First-principles data

PtSn<sub>2</sub>S<sub>6</sub> (C2/m, monoclinic), -1% isotropic strain within the (001) plane by HSE06+D3 -> calculated smallest direct gap 2.480 eV, energy relative to the unstrained cell 1.406 meV/atom, mean in-plane stress, positive in tension -0.884 GPa
Fe4Pt3Pd (Pmmm) by AM05 -> density of states within about 0.2 eV of the Fermi level 0.716 states/eV per atom, spin polarisation near the Fermi level -46.29 %, largest spin moment on one atom 2.959 μB
cubic double perovskite lead scandium tantalate by r²SCAN -> calculated smallest direct gap 3.068 eV
Pd3CoPtNi5 (Pm) by PBEsol -> lattice constant a 6.340 Å, lattice constant b 2.629 Å, lattice constant c 7.562 Å, density 11.76 g/cm³, mean distance to the nearest neighbour 2.515 Å, β of the conventional cell 103.7 °
CoZn (Pmmn), on the lattice of PdZn by vdW-DF-cx -> calculated band gap 0.00 eV
InKP<sub>2</sub>S<sub>7</sub> (C2, monoclinic), under 0.5 GPa by LDA -> electron effective mass 1.01 m_e
V<sub>2</sub>OH<sub>2</sub>F<sub>2</sub> (C2/c, monoclinic), sheared by +1.2% between the [010] and [001] axes by r2SCAN+rVV10 -> magnetic moment 0.57 μB/atom
SnIrSe<sub>4</sub> (P2/m, monoclinic) by r2SCAN+D3(BJ) -> volume 22.2 Å³/atom